HfZrO4 (Pc), C on O's site next to a vacancy of O, polar orthorhombic phase, Hf and Zr in alternate (001) planes, charge +1, spin 1/2, on the O site with 2 Hf and 2 Zr at a mean 2.19 Å and the O site with 2 Hf and 2 Zr at a mean 2.19 Å, about C1 symmetry, nucleus: Zr with 6 O at 2.06 to 2.28 Å and 1 C at 2.32 Å, 2.32 Å from the atom with the most spin
functional: DD-PBE0 on HSE06 geometries
remark: this charge is never the stable one
quadrupole interaction constant eQV_zz/h for zirconium-91: -13.8 MHz
spin density integrated over the atom's Voronoi cell: 0.051 electrons